First-principles data

A Zn atom (bonded to 5 O; 2.51 Å from the defect) at interstitial H (charge -1; as a hydroxyl; nearest metals Zn at 2.5 Å, Ga at 2.5 Å, In at 2.6 Å, In at 2.7 Å and Zn at 3.0 Å) in low-density amorphous InGaZnO₄ (5.24 g/cm³) was studied in r2SCAN (remark: such values missed their lab check; a learned potential made the glass; metals trap two of the electrons, and in HSE06 such forms are almost never as stable as charge +1; includes a lasting rearrangement of the glass), where its quadrupole coupling C_Q of ⁶⁷Zn equals 21.4 MHz and its field-gradient asymmetry η equals 0.10.